Calculated properties

Q: What does PBE give for CsRbFe$_4$As$_4$ (Cmmm, #65) (under biaxial strain of -1.2% in the (100) plane)?
A: The distance from Cs to its farthest first-shell neighbor is 3.744 Å and the perpendicular strain ε$_⊥$ along the (100) normal is 0.649 %.